Calculated properties

rhombohedral BiSbTeSe<sub>2</sub> (space group R3m) was studied in r2SCAN+D4, where its E<sub>f</sub> equals -0.32 eV per atom. NaVO2 (space group I41/a) was studied in r2SCAN, where its cell volume per atom equals 10.2 A^3/atom. tetragonal BaRh<sub>4</sub>Ge<sub>2</sub>Sb (space group P4/mmm) was studied in r2SCAN, where its net spin moment equals 0.00 μB per atom. Within r2SCAN, orthorhombic RbYbI<sub>3</sub> (space group Pnma) is found to have a cell volume per atom of 42.2 A^3/atom. Within r2SCAN, trigonal Cs<sub>2</sub>BaGe<sub>4</sub> (space group P3m1) is found to have a cell volume per atom of 50.7 A^3/atom. rhombohedral PbSnTe<sub>2</sub> (space group R-3m) was studied in r2SCAN, where its net spin moment equals 0.00 μB per atom. Within PBE, anti-NiAs-type MoH is found to have a cell volume per atom of 8.8 A^3/atom. orthorhombic ordered Mg<sub>0.75</sub>Cd<sub>0.25</sub>S (space group Pmn2<sub>1</sub>) (compare: mixture) was studied in PBEsol against the same mixture, where its E(compound) − E(competing-phase mixture) in PBEsol equals 52 meV atom⁻¹.